DFT results

crystal  functional  log10 of the hole concentration in cm⁻³  acceptor binding energy [eV]  log₁₀ solid solubility (cm⁻³)  thermodynamic supersaturation [eV]
hexagonal 4H-SiC with Al at a doping level of 10^19.2 cm⁻³ (growth conditions: 2000 °C, anion share 1)  VASP (PBEsol)  18.44  0.160  20.53  -1.05